First-principles data

Calculations on the Rh(acac)3–O₂–H₂ thermal ALD process for Rh on Rh(111) (doses: 10 Pa for 2 s then 100 Pa for 10 s then 100 Pa for 10 s, with 5 s purges, acac: acetylacetonate) with a mean-field microkinetic model on RPBE//rev-vdW-DF2 (worse than guessing on published processes) (remark: this model missed its lab check; the model has no sink for the precursor's carbon, so any that stays limits growth; etching; that may be false, as this functional puts deposition too far uphill; the outcome rests on a by-product's vapour pressure, which is very unsure; etching may be this functional's error) yield a net growth per cycle (GPC) of Rh at 400 °C of -1.5 atoms/nm².